DFT results

Q: What does r²SCAN+U give for Co2GeO4 (#166)?
A: The magnetic moment per atom is 0.0 μ_B/atom.

Q: What does r²SCAN give for Zr3CoSi2 (#62)?
A: The magnetic moment per atom is 0.0 μ_B/atom.

Task: estimate the r²SCAN+rVV10 result for Li2LaCeSe4 (#10).
Answer: magnetic moment per atom 0.1 μ_B/atom

Q: What does r²SCAN+rVV10 give for Ag2RuBr4F2 (C2/m)?
A: The magnetic moment per atom is 0.0 μ_B/atom.

Q: What does r²SCAN give for BaPd3Rh4O12 (Im-3)?
A: The magnetic moment per atom is 0.1 μ_B/atom.

Q: What does r²SCAN+U give for LiIn2TiCl6 (#2)?
A: The magnetic moment per atom is 0.0 μ_B/atom.

Q: What does r²SCAN give for V5Mn4Pd (#123)?
A: The magnetic moment per atom is 0.1 μ_B/atom.

Task: estimate the r²SCAN+U result for KCe2Br7 (Cmmm).
Answer: magnetic moment per atom 0.0 μ_B/atom